Formula, System, Functional, Remark, Result
glassy InGaZnO4, "Ga atom (bonded to 4 O at 1.78 to 1.90 Å), defect-free quenched configuration #8", LAK on r2SCAN geometries, such values missed their lab check; a learned potential made the glass, quadrupole coupling C_Q of ⁷¹Ga 23.0 MHz
tetragonal (P42/nmc) Hf0.5Zr0.5O2:La with La at a cation-site fraction of 6.25% and compensating V_O at an O-site fraction of 1.56%, "coherent with the (111) plane of the polar phase at +2% biaxial strain, in its own most stable orientation, one SQS supercell (Hf15Zr15La2O63)", r2SCAN+rVV10, "the tetragonal cell is distorted, and is tetragonal only on average", volume per cation site 34.63 Å³; mean in-plane stress (positive if tensile) 2.5 GPa